Formula & Space group & System & Functional & Remark & Result \\
\hline
(001)-oriented IrSb₂ surface & P2₁/c & 12.2 Å film & DFT (PBEsol) & - & vacuum work function 4.54 eV \\
GeSi5 & P21/m & (010) surface, 7.7 Å film, hydrogen-capped & HSE06 hybrid DFT & - & calculated band gap 1.82 eV \\
BiC₂La₆Sb & Fm3̄m & - & r2SCAN meta-GGA & - & S-wave velocity of the polycrystalline material 2.401 km s⁻¹; Θ_D (elastic) 260.5 K \\
tetragonal BFe₂ & - & substitutional Cd impurity at the Fe site, 1 in 16 & DFT (PBEsol) & - & substitutional energy 3.07 eV \\
Co₈HfMg₃ & P3m1 & neutral Co monovacancy (site 1 of 4), 36-atom cell, from the pure elements & DFT (PBEsol) & - & ΔE_f 1.62 eV \\
(100)-oriented AuCaZn₃ surface & I4mm & 8.1 Å film & r2SCAN+SOC & - & vacuum work function 3.59 eV \\
AgAl₃Ni₂ & P3m1 & - & HSE06 hybrid DFT & - & N(E) within ~0.4 eV of E_F 0.326 states/eV per atom \\
(010)-oriented Ir₂Si surface & Pnma & 4.0 Å film & r2SCAN meta-GGA & - & E_surf 2.43 J/m² \\
AgAlO₈Se₂ & C2/m & substitutional Ta impurity at the Se site, 1 in 8 & HSE06 hybrid DFT & doubtful: it includes the strain energy of another functional's geometry & substitutional energy -5.77 eV \\
Y2Pt3PdGa4 & C222 & - & rMS-RPBEl & - & N(E) within ~0.4 eV of E_F 0.517 states/eV per atom \\
ordered WReS₀.₅Se₃.₅ & P1 & neutral F interstitial, 24-atom cell & DFT-LDA & - & N(E) within ~0.4 eV of E_F 0.325 states/eV per atom \\
ordered Al₀.₇₅Ga₀.₂₅P₀.₅Sb₀.₅ & Pm & - & DFT (PBEsol) & - & compression modulus 65 GPa \\